DFT results

Crystal	System	Method	Remark	Result
gallium zinc oxide (amorphous, 1 Ga per 1 Zn)	O atom (bonded to 3 Ga; 3.28 Å from the defect) at an O vacancy (charge +2; the missing O was bonded to 2 Ga and 1 Zn; nearest metals Zn at 1.5 Å, Ga at 2.1 Å, Ga at 2.9 Å, Zn at 3.1 Å and Ga at 3.3 Å)	HSE06 on r2SCAN geometries	such values missed their lab check; a learned potential made the glass; includes a lasting rearrangement of the glass	C_Q(¹⁷O) 5.75 MHz
indium zinc oxide (amorphous, 1 In per 3 Zn)	O atom (neighbours Zn at 1.84 Å (which has 3 O), Zn at 1.94 Å (4 O), Zn at 1.96 Å (4 O), Zn at 2.24 Å (4 O); 3.4 Å from the defect) at an O vacancy holding one H (charge +1; as H on metal; the missing O was bonded to 4 Zn; nearest metals Zn at 1.9 Å, Zn at 2.0 Å, Zn at 2.1 Å, Zn at 2.7 Å and Zn at 3.4 Å)	HSE06 on r2SCAN geometries	such values missed their lab check; a learned potential made the glass	C_Q(¹⁷O) 2.98 MHz; η (EFG) 0.42
amorphous In-Ga-Zn oxide (In:Ga:Zn = 2:3:1)	O atom (bonded to 2 Ga; 2.79 Å from the defect) at an O vacancy holding one H (charge -1; as H on metal; the missing O was bonded to 2 In, 1 Ga and 1 Zn; nearest metals In at 2.1 Å, Zn at 2.1 Å, Ga at 2.3 Å, In at 2.9 Å and Ga at 3.4 Å)	HSE06 on r2SCAN geometries	such values missed their lab check; a learned potential made the glass; it may ionize in a larger cell; metals trap two of the electrons, and in HSE06 such forms are almost never as stable as charge +1	C_Q(¹⁷O) -5.00 MHz
amorphous In-Ga oxide (In:Ga = 1:2)	O atom (bonded to 3 Ga at 1.89 to 1.96 Å), defect-free, quenched sample 4	LAK on r2SCAN geometries	such values missed their lab check; a learned potential made the glass	C_Q(¹⁷O) 5.56 MHz
amorphous Ga-Zn oxide (Ga:Zn = 1:2)	O atom (bonded to 1 Ga and 2 Zn; 3.19 Å from the defect) at an O vacancy holding two H (charge +2; as one H on metal and a hydroxyl; the missing O was bonded to 1 Ga and 3 Zn; nearest metals Ga at 1.7 Å, Zn at 2.3 Å, Zn at 2.8 Å, Zn at 3.0 Å and Zn at 3.4 Å)	r²SCAN	such values missed their lab check; a learned potential made the glass	C_Q(¹⁷O) 4.61 MHz; η (EFG) 0.83
gallium zinc oxide (amorphous, 2 Ga per 1 Zn)	O atom (neighbours Ga at 1.85 Å (which has 4 O), Zn at 1.87 Å (3 O), Zn at 1.96 Å (4 O); 2.86 Å from the defect) at an O vacancy holding one H (charge +1; as H on metal; the missing O was bonded to 2 Ga and 1 Zn; nearest metals Ga at 2.1 Å, Zn at 2.4 Å, Ga at 2.5 Å, Ga at 2.6 Å and Zn at 3.2 Å)	LAK on r2SCAN geometries	such values missed their lab check; a learned potential made the glass	C_Q(¹⁷O) 5.73 MHz; η (EFG) 0.37
amorphous phase of In-Ga-Zn-O with 2:1:3 cation stoichiometry	O atom (bonded to 3 In and 1 Zn; 1.74 Å from the defect) at an O vacancy holding two H (charge +2; as one H on metal and a hydroxyl; the missing O was bonded to 2 In and 2 Zn; nearest metals In at 2.1 Å, In at 2.2 Å, Zn at 2.6 Å, Zn at 3.1 Å and Zn at 3.2 Å)	LAK on r2SCAN geometries	such values missed their lab check; a learned potential made the glass	C_Q(¹⁷O) -1.33 MHz
amorphous phase of In-Ga-Zn-O with 1:3:6 cation stoichiometry	O atom (bonded to 2 Ga and 1 Zn at 1.89 to 1.94 Å), defect-free, quenched sample 6	LAK on r2SCAN geometries	such values missed their lab check; a learned potential made the glass	C_Q(¹⁷O) 5.24 MHz